Crystal, Symmetry, Case, Functional, Remark, Result
"W(110), with half a layer of O in threefold hollows (2×1)", -, "reaction Hf(NEtMe)4 → Hf(NEtMe)3* + NEtMe* (Hf(NEtMe)4 = tetrakis(ethylmethylamido)hafnium), 1.13 nm² cell, gas at 10 Pa", transition-state theory on r²SCAN+rVV10, this method missed its lab check on sticking probabilities; crowded by its periodic images, "Arrhenius activation energy of the reaction from the adsorbed state (250 °C) 0.09 eV; log10 of the prefactor of the reaction from the adsorbed state in s⁻¹ (250 °C) 12.8; log10 of the rate constant of the reaction from the adsorbed state in s⁻¹ (250 °C) 12.0; log10 of the reverse rate constant in s⁻¹ (250 °C) 4.5; log10 of the forward rate per site in s⁻¹, ignoring the reverse reaction (250 °C) 4.1"
α-quartz SiO2, "P3221, #154", "arsenic atom occupying an oxygen lattice site (As_{O}), charge -1, atom: O with 2 Si at 1.59 to 1.64 Å, 3.0 Å from the defect", r²SCAN, -, Bader charge of O (ground state) -1.63 e; change in the Bader charge of O (from the perfect crystal) -0.01 e
surface dissociation step AlH(CH3)2Cl* + * → Al(CH3)2Cl* + H* on Al/Co-terminated CoAl(110), -, -, rev-vdW-DF2, "this method missed its lab check; the barrier may be too low, as DFT didn't follow the whole path", activation barrier from the adsorbed reactant 0.33 eV
"amorphous mixed oxide of indium, gallium and zinc in the atomic proportions 1:2:1", -, "Zn atom (bonded to 5 O at 1.99 to 2.23 Å), defect-free, quenched sample 3", r²SCAN with semicore states, such values missed their lab check; a learned potential made the glass, quadrupole coupling C_Q of ⁶⁷Zn 21.7 MHz
TiCl4* + AlH3* -> AlH3Cl* + TiCl3* on Al-terminated Al3Ti (110), -, -, rev-vdW-DF2, this method missed its lab check, activation barrier from the separately adsorbed reactants 0.63 eV
gas-phase dissociative electron attachment e⁻ + Mo(CO)5(CNMe) → Mo(CO)5 + CNMe⁻ (as loosely held pieces), -, CNMe: methyl isocyanide, ωB97M-V//ωB97X-D3(BJ), not checked against measurements, thermochemical threshold energy at 0 K 2.00 eV
isolated neutral B–Lu diatomic system, -, "lowest electronic state found, relative to the separate atoms", scalar-relativistic MP2, "not checked against measurements; less sure, as one determinant describes the pair poorly", interaction energy (2 Å apart) -1.740 eV
amorphous InGaZnO4 of low density (5.53 g/cm³), -, O atom (of those within 4 Å) whose 1s level changes most at an O vacancy (charge 0), r²SCAN with a full core hole, such values missed their lab check; a learned potential made the glass; some sites may ionize in a larger cell; some sites include a lasting rearrangement of the glass, "centroid of the O K-edge absorption (over 528 to 548 eV, with 1 eV broadening, calibrated to ZnO's measured peak, mean over 16 sites) 538.61 eV; centroid of the O K-edge absorption (over 528 to 548 eV, with 1 eV broadening, calibrated to ZnO's measured peak, lowest of 16 sites) 538.28 eV; centroid of the O K-edge absorption (over 528 to 548 eV, with 1 eV broadening, calibrated to ZnO's measured peak, highest of 16 sites) 539.03 eV; scatter (1σ) of the centroid of the O K-edge absorption (over 16 sites) 0.25 eV; centroid of the O K-edge absorption (over 528 to 548 eV, with 1 eV broadening, calibrated to ZnO's measured peak, mean over the 3 sites where it's bonded to 2 Ga and 1 Zn) 538.73 eV; centroid of the O K-edge absorption (over 528 to 548 eV, with 1 eV broadening, calibrated to ZnO's measured peak, mean over the 5 sites where it's bonded to 1 In, 1 Ga and 1 Zn) 538.67 eV"
cluster of 3 Al atoms on TiN(111) where the next N layer is replaced in full by O, -, "lowest form found, unreacted with the surface", r²SCAN+rVV10, this method missed its lab check; an idealized termination, binding energy per atom against isolated adatoms (positive if bound) -0.26 eV; energy to detach one atom as an isolated adatom -0.37 eV; energy per atom relative to the bulk metal 0.26 eV; binding energy per atom against free atoms (positive if bound) 3.48 eV
antiparallel bilayer of InSe midway between AbbA BaaB and AbbA CbbC stacking, -, "sites lettered from the bottom, anions in capitals", optB86b-vdW, not checked against measurements; sensitive to the choice of valence shells, energy relative to AbbA BaaB stacking 15.84 meV per unit cell; interlayer spacing between the facing atomic planes 3.156 Å
SiH3OC(CH3)(CHC(CH3)(O))/CoSi(100) (Co/Si termination), -, -, rev-vdW-DF2, "a lower, chelated state may have been missed", O-Si bond length within the adsorbate 1.75 Å; longest Si-H bond length within the adsorbate 1.90 Å
H abstraction from AlH(N(CH3)2)* by the Mo(110) surface giving Al(N(CH3)2)* + H*, -, -, harmonic transition-state theory on r²SCAN+rVV10//rev-vdW-DF2, the same calculation in rev-vdW-DF2 missed its lab check on barriers; a bond is so stretched that an adsorbate may be little more than its pieces, log10 of the forward rate constant in s⁻¹ (200 °C) 12.8; log10 of the forward rate constant in s⁻¹ (300 °C) 12.9; log10 of the forward rate constant in s⁻¹ (400 °C) 12.9
single N atom inserted into amorphous TaN, -, "mean over cells, no tunneling", RPBE + harmonic transition-state theory on rescaled r²SCAN geometries and vibrations, "not checked against measurements; the glass itself settled at a site, which makes this unsure; a most stable site has a host atom moved to another place, and a lower one may have been missed; exchange with the host's own atoms wasn't searched, and may be easier; for H in metallic glasses such barriers are mostly above the measured ones; a learned potential made the glass; may be off by several orders of magnitude", log10 of the diffusivity in m²/s (25 °C) -54.6; log10 of the diffusivity in m²/s (100 °C) -44.9; log10 of the diffusivity in m²/s (400 °C) -27.7
Ti-doped polar orthorhombic Hf0.5Zr0.5O2 (Pca2₁) with Ti on 6.25% of cation sites, -, "(111) film at +3% biaxial strain, one quasi-random Hf15Zr15Ti2O64 cell, uniform polarization reversal through the tetragonal structure", HSE06 on r²SCAN+rVV10 geometries, -, computed band gap (at the transition state) 4.79 eV
CH3CC(a) → CH2CC(a) + H(a) on the Ru(10-15) facet, -, -, RPBE//rev-vdW-DF2, not checked against measurements, reaction energy (each species adsorbed separately) -0.07 eV
polar orthorhombic HfO2 (space group Pca2₁), -, "(011) film at -2% biaxial strain, uniform polarization reversal with oxygen crossing the cation planes, through Pbcm", LDA, not checked against measurements, spontaneous polarization (half the charge switched along c) 66.2 μC/cm²